DFT results

| Compound | Space group | Case | Functional | Electronic DOS in a window of about ±0.2 eV centered on the Fermi energy [states/eV per atom] |
|---|---|---|---|---|
| Ti3Al | Pmmn | (100) surface, 9.2 Å film | PBEsol | 1.295 |